Within PBEsol+U, triclinic ZnGa$_{2}$S$_{2}$Te$_{2}$ (space group P1) (remark: doubtful) is found to have a direction-averaged hole mass m$_{h}$ (harmonic mean) of 0.302 m0. SnSe3 (space group P4/mmm) was studied in vdW-DF3-opt1 (remark: without LO-TO splitting), where its highest phonon wavenumber at q = 0 (without LO–TO splitting) equals 172 cm^-1. monoclinic YSc$_{3}$Ga$_{2}$N$_{6}$ (space group P2/m) was studied in r²SCAN, where its electron band mass equals 0.26 m0. tetragonal AgCd$_{2}$InS$_{4}$ (space group I$\bar{4}$2m) was studied in r²SCAN, where its volume equals 25.0 A^3/atom. Within PBEsol+DMFT, tetragonal BaCrNiAs$_{2}$ (space group I$\bar{4}$m2) (at 16 GPa) is found to have a maximum PM-phase persistent d-shell moment of 1.463 μB, a maximum short-time (τ = 0) d-shell moment of 2.467 μB and a quasiparticle mass enhancement of 2.541. Within DD-r2SCANH, orthorhombic Mg$_{3}$ZnO$_{4}$ (space group Cmmm) (at 8 GPa) is found to have a calculated band gap of 7.26 eV. orthorhombic RhPtZnSn (space group Pmmm) was studied in PET-MAD-S 1.6 (machine-learned potential), where its minimum optical phonon frequency ω$_{min}$ at the Γ point (imaginary modes negative) equals 78.22 cm^-1. Li2Bi2O2SSe (space group P4mm) was studied in HISS+SOC, where its calculated lowest direct bandgap equals 2.350 eV.